Simulation summary

monoclinic Al3GaGe2O10 (Cm, #8) by MACE-MPA-0+D3(BJ) (machine-learned potential) → formation energy -2.5 eV atom⁻¹
tetragonal strontium magnesium zinc germanide SrMgZnGe2 (I-4m2, #119), (100) slab, slab thickness = 8.8 Å by r²SCAN → mean distance to the closest neighbouring atom 2.707 angstrom, slab thickness d between the centres of the outermost atoms 7.238 angstrom, smallest interatomic separation 2.491 angstrom
orthorhombic zirconium vanadium nitride Zr2VN3 (Immm, #71) by MACE-MPA-0 (machine-learned potential) → bulk modulus B 223 GPa
tetragonal Y-Cu-Zn-Al compound YCuZnAl2 (I4mm, #107), neutral Al_Y center, 25-atom host supercell, chemical potentials taken from the elemental phases by TM (remark: doubtful: it includes the strain energy of another functional's geometry) → energy of formation 3.4 eV